Simulation summary

* La2V3Ge4 [P21/c, monoclinic]: r2SCAN meta-GGA Ge 4s electron count per atom (filled states) 1.4, occupied Ge 4s band center relative to the Fermi level -8.55 eV, Ge 4p electron count per atom (filled states) 3.0, occupied Ge 4p band center relative to the Fermi level -2.58 eV
* LaRh2In4 [Pnma]: r2SCAN meta-GGA In 5s electron count per atom (filled states) 1.1, occupied In 5s band center relative to the Fermi level -5.61 eV, In 5p electron count per atom (filled states) 1.9, occupied In 5p band center relative to the Fermi level -2.80 eV
* La6IrSe5 [C2/m]: r2SCAN+rVV10 Se 4p electron count per atom (filled states) 4.5, occupied Se 4p band center relative to the Fermi level -4.14 eV
* Na3Cr2NpSe6 [C2/m, monoclinic]: r2SCAN meta-GGA Cr 3d electron count per atom (filled states) 4.7, mean energy of the filled chromium 3d states measured from the valence band edge -2.67 eV, Np 6d electron count per atom (filled states) 2.1, Np 5f electron count per atom (filled states) 4.2, mean energy of the filled neptunium 5f states measured from the valence band edge -0.64 eV, Se 4p electron count per atom (filled states) 4.8
* Zr3C [R-3m, rhombohedral]: r2SCAN meta-GGA Zr 4d electron count per atom (filled states) 2.9, occupied Zr 4d band center relative to the Fermi level -1.67 eV, C 2p electron count per atom (filled states) 3.3, occupied C 2p band center relative to the Fermi level -3.12 eV
* VCr3Al2C2 [P3m1]: r2SCAN meta-GGA V 3d electron count per atom (filled states) 3.9, occupied V 3d band center relative to the Fermi level -2.59 eV, Cr 3d electron count per atom (filled states) 5.1, occupied Cr 3d band center relative to the Fermi level -2.66 eV, Al 3p electron count per atom (filled states) 2.2, occupied Al 3p band center relative to the Fermi level -3.70 eV
* La3Rh2Cu2Ge4 [Immm, orthorhombic]: r2SCAN meta-GGA La 5d electron count per atom (filled states) 2.1, occupied La 5d band center relative to the Fermi level -2.39 eV, La 4f electron count per atom (filled states) 0.2, occupied La 4f band center relative to the Fermi level -1.92 eV, Rh 4d electron count per atom (filled states) 8.3, occupied Rh 4d band center relative to the Fermi level -2.95 eV
* CoZn3 [I4/mmm, tetragonal]: r2SCAN meta-GGA Co 3d electron count per atom (filled states) 8.1, occupied Co 3d band center relative to the Fermi level -1.85 eV, Zn 3d electron count per atom (filled states) 10, occupied Zn 3d band center relative to the Fermi level -7.73 eV
* PuBr3·6H2O [P2/c]: r2SCAN+rVV10 H 1s electron count per atom (filled states) 0.4, mean energy of the filled hydrogen 1s states measured from the valence band edge -9.05 eV, Br 4p electron count per atom (filled states) 5.5, mean energy of the filled bromine 4p states measured from the valence band edge -2.79 eV
* CrPt2Cu [I4/mmm, tetragonal]: r2SCAN meta-GGA Cr 3d electron count per atom (filled states) 4.9, occupied Cr 3d band center relative to the Fermi level -2.19 eV, Pt 5d electron count per atom (filled states) 9.0, occupied Pt 5d band center relative to the Fermi level -3.66 eV, Cu 3d electron count per atom (filled states) 9.7, occupied Cu 3d band center relative to the Fermi level -2.59 eV
* Ta2Co2Pd [P4/mbm]: r2SCAN meta-GGA Ta 5d electron count per atom (filled states) 4.0, occupied Ta 5d band center relative to the Fermi level -3.01 eV, Co 3d electron count per atom (filled states) 7.9, occupied Co 3d band center relative to the Fermi level -2.31 eV, Pd 4d electron count per atom (filled states) 9.2, occupied Pd 4d band center relative to the Fermi level -3.64 eV
* Ca2Os3B5 [C2, monoclinic]: r2SCAN meta-GGA Os 5d electron count per atom (filled states) 7.0, occupied Os 5d band center relative to the Fermi level -3.53 eV, B 2p electron count per atom (filled states) 2.6, occupied B 2p band center relative to the Fermi level -4.49 eV
* CaAu8In3 [R3m]: r2SCAN meta-GGA Au 5d electron count per atom (filled states) 9.7, occupied Au 5d band center relative to the Fermi level -4.67 eV, In 5s electron count per atom (filled states) 1.5, occupied In 5s band center relative to the Fermi level -4.94 eV, In 5p electron count per atom (filled states) 2.2, occupied In 5p band center relative to the Fermi level -3.54 eV
* Pd2Pt2Cu [R-3m, rhombohedral]: r2SCAN meta-GGA Pd 4d electron count per atom (filled states) 9.3, occupied Pd 4d band center relative to the Fermi level -2.52 eV, Pt 5d electron count per atom (filled states) 9.0, occupied Pt 5d band center relative to the Fermi level -3.13 eV, Cu 3d electron count per atom (filled states) 9.7, occupied Cu 3d band center relative to the Fermi level -2.16 eV
* CaYNi4In2 [Pmm2, orthorhombic]: r2SCAN meta-GGA In 5p electron count per atom (filled states) 2.5, occupied In 5p band center relative to the Fermi level -2.61 eV
* K2SrIn7 [Cmcm, orthorhombic]: r2SCAN meta-GGA K 3p electron count per atom (filled states) 6.0, occupied K 3p band center relative to the Fermi level -15.27 eV, In 5s electron count per atom (filled states) 1.2, occupied In 5s band center relative to the Fermi level -5.53 eV, In 5p electron count per atom (filled states) 2.2, occupied In 5p band center relative to the Fermi level -2.43 eV
* ordered V5Ge1.5Si1.5 [Fmm2, orthorhombic]: r2SCAN meta-GGA Si 3p electron count per atom (filled states) 3.1, occupied Si 3p band center relative to the Fermi level -3.58 eV
* Pu2Rh3As [R-3m, rhombohedral]: r2SCAN meta-GGA As 4s electron count per atom (filled states) 1.4, occupied As 4s band center relative to the Fermi level -12.49 eV, As 4p electron count per atom (filled states) 3.3, occupied As 4p band center relative to the Fermi level -4.83 eV
* Rb4LaNp3Se8 [R-3m, rhombohedral]: r2SCAN+rVV10 Np 5f electron count per atom (filled states) 4.2, mean energy of the filled neptunium 5f states measured from the valence band edge -0.50 eV, Se 4p electron count per atom (filled states) 4.8, mean energy of the filled selenium 4p states measured from the valence band edge -2.61 eV
* ordered Mg0.5Cd0.5Br2 [R-3m, rhombohedral]: r2SCAN+rVV10 Cd 4d electron count per atom (filled states) 10, mean energy of the filled cadmium 4d states measured from the valence band edge -7.00 eV, Br 4p electron count per atom (filled states) 5.6, mean energy of the filled bromine 4p states measured from the valence band edge -1.53 eV
* Ti3Au4Al2 [P-3m1, trigonal]: r2SCAN meta-GGA Ti 3d electron count per atom (filled states) 2.9, occupied Ti 3d band center relative to the Fermi level -2.01 eV, Au 5d electron count per atom (filled states) 9.6, occupied Au 5d band center relative to the Fermi level -5.62 eV, Al 3p electron count per atom (filled states) 2.8, occupied Al 3p band center relative to the Fermi level -3.76 eV
* MgZrAu [P-62m]: r2SCAN meta-GGA Zr 4d electron count per atom (filled states) 3.2, occupied Zr 4d band center relative to the Fermi level -1.77 eV, Au 5d electron count per atom (filled states) 9.6, occupied Au 5d band center relative to the Fermi level -5.36 eV
* Y2Pt4In3Si [P-4m2, tetragonal]: r2SCAN meta-GGA In 5p electron count per atom (filled states) 2.2, occupied In 5p band center relative to the Fermi level -3.44 eV, Si 3p electron count per atom (filled states) 2.9, occupied Si 3p band center relative to the Fermi level -3.87 eV
* Ti3S4 [P63/m, hexagonal]: r2SCAN meta-GGA Ti 3d electron count per atom (filled states) 2.9, occupied Ti 3d band center relative to the Fermi level -2.83 eV, S 3p electron count per atom (filled states) 4.6, occupied S 3p band center relative to the Fermi level -4.44 eV
* Ba5Re3O15(NO3) [P63cm, hexagonal]: r2SCAN meta-GGA O 2p electron count per atom (filled states) 4.9, mean energy of the filled oxygen 2p states measured from the valence band edge -2.52 eV
* TlBaO2Br [Cmcm, orthorhombic]: r2SCAN meta-GGA Tl 6s electron count per atom (filled states) 1.1, mean energy of the filled thallium 6s states measured from the valence band edge -5.05 eV, Tl 6p electron count per atom (filled states) 0.8, mean energy of the filled thallium 6p states measured from the valence band edge -2.68 eV, Ba 5p electron count per atom (filled states) 5.9, mean energy of the filled barium 5p states measured from the valence band edge -10.73 eV
* Zr4CuC2 [Cmcm, orthorhombic]: r2SCAN meta-GGA Zr 4d electron count per atom (filled states) 2.9, occupied Zr 4d band center relative to the Fermi level -2.14 eV, Cu 3d electron count per atom (filled states) 9.6, occupied Cu 3d band center relative to the Fermi level -3.51 eV, C 2p electron count per atom (filled states) 3.3, occupied C 2p band center relative to the Fermi level -2.81 eV
* Ho5NiSb2 [Pnma, orthorhombic]: r2SCAN+rVV10 Sb 5p electron count per atom (filled states) 3.8, occupied Sb 5p band center relative to the Fermi level -3.25 eV
* Rb2HPO4·2H2O [P21/c]: r2SCAN meta-GGA Rb 4p electron count per atom (filled states) 6.0, mean energy of the filled rubidium 4p states measured from the valence band edge -8.67 eV, H 1s electron count per atom (filled states) 0.4, mean energy of the filled hydrogen 1s states measured from the valence band edge -6.58 eV, P 3p electron count per atom (filled states) 1.1, mean energy of the filled phosphorus 3p states measured from the valence band edge -4.50 eV
* Sc3NiPd2Sn3 [P-62m, hexagonal]: r2SCAN meta-GGA Sc 3d electron count per atom (filled states) 1.8, occupied Sc 3d band center relative to the Fermi level -2.32 eV, Ni 3d electron count per atom (filled states) 8.9, occupied Ni 3d band center relative to the Fermi level -2.34 eV, Pd 4d electron count per atom (filled states) 9.3, occupied Pd 4d band center relative to the Fermi level -3.76 eV
* Li4Cr3V3O12 [P-1, triclinic]: r2SCAN+U Cr 3d electron count per atom (filled states) 4.1, mean energy of the filled chromium 3d states measured from the valence band edge -2.75 eV, V 3d electron count per atom (filled states) 3.0, mean energy of the filled vanadium 3d states measured from the valence band edge -3.41 eV, O 2p electron count per atom (filled states) 5.0, mean energy of the filled oxygen 2p states measured from the valence band edge -4.10 eV
* SrMnGe [P4/nmm, tetragonal]: r2SCAN meta-GGA Mn 3d electron count per atom (filled states) 5.5, mean energy of the filled manganese 3d states measured from the valence band edge -3.46 eV, Ge 4s electron count per atom (filled states) 1.6, mean energy of the filled germanium 4s states measured from the valence band edge -8.50 eV, Ge 4p electron count per atom (filled states) 4.1, mean energy of the filled germanium 4p states measured from the valence band edge -2.19 eV